Simulation summary

## Sr4NiS6 (strontium nickel sulfide) in R-3c
LDA results
remark: doubtful: it includes the strain energy of another functional's geometry
formation energy: -1.79 eV/atom

## titanium monoboride in Cmcm
HSE06 results
remark: doubtful: it includes the strain energy of another functional's geometry
formation energy: -0.93 eV/atom
measured: TiB (Pnma): formation enthalpy = -160 kJ/mol (298 K)

## K2LiSb (potassium lithium antimonide) in Cmcm
PET-MAD-S 1.6 (machine-learned potential) results
formation energy: -0.61 eV/atom

## Ni12AlSi3 (nickel aluminum silicide) in P4/mmm
PBEsol results
formation energy: -0.51 eV/atom

## BeZn7Te8 (beryllium zinc telluride) in Amm2
r2SCAN results
formation energy: -0.55 eV/atom

## Ba4Pd4LiAg3Zn4 in R3m
PET-OMat-S (machine-learned potential) results
formation energy: -0.41 eV/atom

## Na3Li3ZnNi2O6 in P31m
r2SCAN results
formation energy: -1.53 eV/atom

## CaCu3Ge4O12 in Im-3
MACE-MPA-0 (machine-learned potential) results
formation energy: -1.56 eV/atom

## Cs3KNiO4 (cesium potassium nickel oxide) in Cm
optPBE-vdW results
remark: doubtful: it includes the strain energy of another functional's geometry
formation energy: -1.25 eV/atom

## titanium dioxide in C2/c
PBEsol results
remark: doubtful
formation energy: -3.04 eV/atom
measured: TiO2 (phase not stated): formation enthalpy = -944.7 kJ/mol (298 K)

## YPd3Au4 intermetallic in I4/mmm
PBEsol results
formation energy: -0.43 eV/atom

## Mn2ZrGe2 (manganese zirconium germanide) in I4/mmm
PBEsol results
formation energy: -0.44 eV/atom

## Ba4S3O in P-43m
AM05 results
formation energy: -2.10 eV/atom

## CaAl3Ge (calcium aluminum germanide) in P1
PBEsol results
formation energy: -0.24 eV/atom

## ZrSn3O8 in Immm
r2SCAN results
formation energy: -2.34 eV/atom

## ordered Sr4Te0.5Se2.5 in C2/m
PBEsol results
formation energy: -1.68 eV/atom

## Ga6TeSe2S3 in P3m1
HSE06+D3(BJ) results
remark: doubtful: it includes the strain energy of another functional's geometry
formation energy: -0.66 eV/atom

## Ni2Cu3Ag3Al2 in Pm
PBEsol results
formation energy: 0.07 eV/atom

## SrAgZnSi2 (strontium silver zinc silicide) in I-4m2
BLYP results
remark: doubtful: it includes the strain energy of another functional's geometry
formation energy: -0.23 eV/atom

## Sr2MgS2I2 in I4/mmm
N12 results
formation energy: -1.55 eV/atom

## Nb2WSe2S4 in Cm
rVV10 results
formation energy: -0.86 eV/atom

## Cr4AgZnSe8 (chromium silver zinc selenide) in F-43m
PET-OMat-S (machine-learned potential) results
formation energy: -0.52 eV/atom

## calcium nitride hydride in Fd-3m
PET-OMat-S (machine-learned potential) results
formation energy: -0.83 eV/atom

## Rb2AuBi intermetallic in Cmcm
r2SCAN results
formation energy: -0.52 eV/atom

## Ba4Al3InSn4H4 in P3m1
PBEsol results
formation energy: -0.54 eV/atom

## Sc2Co3RhSn2 in Fmmm
HSE06 results
formation energy: -0.56 eV/atom

## Y3CoAl3Sn2 intermetallic in P-62m
MACE-MPA-0 (machine-learned potential) results
formation energy: -0.61 eV/atom

## MgScZr intermetallic in P4/nmm
r²SCAN+rVV10 results
remark: doubtful: it includes the strain energy of another functional's geometry
formation energy: -0.04 eV/atom

## Ag2Al2Se3S in C2
PET-OMat-S (machine-learned potential) results
formation energy: -0.66 eV/atom

## NbTeSe in Cm
r²SCAN+D3(BJ) results
formation energy: -0.74 eV/atom

## Cu2ZnSnSeTe3 in Cm
HSE06 results
remark: doubtful: it includes the strain energy of another functional's geometry
formation energy: -0.38 eV/atom

## Au2Zn3 intermetallic in Fdd2
PET-MAD-S 1.6 (machine-learned potential) results
formation energy: -0.19 eV/atom